compound; case; functional; remark; result
isolated Ca⁰–Bi⁰ atom pair; pair energy minus the sum of the isolated-atom energies, lowest state found; scalar-relativistic CCSD(T); "not checked against measurements; lacks spin-orbit coupling, which matters here"; "interaction energy (1.1 Å apart) 140.3 eV; interaction energy (1.2 Å apart) 97.31 eV; interaction energy (1.3 Å apart) 67.96 eV; interaction energy (1.4 Å apart) 47.11 eV; interaction energy (1.5 Å apart) 32.75 eV; interaction energy (1.6 Å apart) 22.88 eV"
isolated C⁰–Os⁰ atom pair; pair energy minus the sum of the isolated-atom energies, lowest state found; scalar-relativistic ωB97M-V; not checked against measurements; "interaction energy (0.2 Å apart) 7204.3 eV; interaction energy (0.25 Å apart) 4406.5 eV; interaction energy (0.3 Å apart) 2877.4 eV; interaction energy (0.35 Å apart) 1939.7 eV; interaction energy (0.4 Å apart) 1340.6 eV; interaction energy (0.45 Å apart) 951.8 eV"
an isolated pair of neutral Te and La atoms; lowest electronic state found, relative to the separate atoms; scalar-relativistic Hartree-Fock; not checked against measurements; "interaction energy (0.35 Å apart) 10443.8 eV; interaction energy (0.4 Å apart) 7260.1 eV; interaction energy (0.45 Å apart) 5197.1 eV; interaction energy (0.5 Å apart) 3798.1 eV; interaction energy (0.6 Å apart) 2092.1 eV; interaction energy (0.7 Å apart) 1269.1 eV"
isolated Li⁰–Se⁰ atom pair; pair energy minus the sum of the isolated-atom energies, lowest state found; scalar-relativistic PBE0; not checked against measurements; "interaction energy (1.4 Å apart) 3.533 eV; interaction energy (1.5 Å apart) 1.535 eV; interaction energy (1.6 Å apart) 0.143 eV; interaction energy (1.8 Å apart) -1.618 eV; interaction energy (2 Å apart) -2.561 eV"
isolated As⁰–Sb⁰ atom pair; pair energy minus the sum of the isolated-atom energies, lowest state found; scalar-relativistic r2SCAN; not checked against measurements; "interaction energy (0.7 Å apart) 820.5 eV; interaction energy (0.8 Å apart) 501.2 eV; interaction energy (0.9 Å apart) 305.7 eV; interaction energy (1 Å apart) 189.4 eV; interaction energy (1.1 Å apart) 120.1 eV; interaction energy (1.2 Å apart) 77.59 eV"
isolated Ag⁰–Ba⁰ atom pair; pair energy minus the sum of the isolated-atom energies, lowest state found; scalar-relativistic r2SCAN; not checked against measurements; "interaction energy (1.4 Å apart) 48.15 eV; interaction energy (1.5 Å apart) 31.69 eV; interaction energy (1.6 Å apart) 20.83 eV; interaction energy (1.8 Å apart) 8.786 eV; interaction energy (2 Å apart) 3.313 eV; interaction energy (2.2 Å apart) 0.627 eV"
isolated V⁰–Os⁰ atom pair; pair energy minus the sum of the isolated-atom energies, lowest state found; scalar-relativistic ωB97M-V; "not checked against measurements; lacks spin-orbit coupling, which matters here"; "interaction energy (1 Å apart) 126.5 eV; interaction energy (1.1 Å apart) 73.14 eV; interaction energy (1.2 Å apart) 41.17 eV; interaction energy (1.3 Å apart) 21.87 eV; interaction energy (1.4 Å apart) 10.56 eV; interaction energy (1.5 Å apart) 4.164 eV"
isolated As⁰–Pt⁰ atom pair; pair energy minus the sum of the isolated-atom energies, lowest state found; scalar-relativistic LDA; not checked against measurements; "interaction energy (0.35 Å apart) 8815.9 eV; interaction energy (0.4 Å apart) 6040.9 eV; interaction energy (0.45 Å apart) 4262.9 eV; interaction energy (0.5 Å apart) 3046.8 eV; interaction energy (0.6 Å apart) 1592.0 eV; interaction energy (0.7 Å apart) 889.2 eV"